Simulation summary

We ran DFT (PBEsol) on tetragonal Co₅V₄Sb₅ [I4̄, #82] and found that its computed min. direct gap is 0.912 eV.

We ran GW (G₀W₀@PBE) on Rb5AgO2Se [P4/mmm] and found that its computed min. direct gap is 2.589 eV.

We ran DFT-LDA on orthorhombic ordered In₀.₇₅Ga₀.₂₅P₀.₇₅Sb₀.₂₅ [Amm2, #38] and found that its computed min. direct gap is 0.157 eV.

We ran hybrid DFT (HSE06) on monoclinic ordered GaSe₀.₅S₀.₅ [P2/m, #10] and found that its computed min. direct gap is 2.543 eV.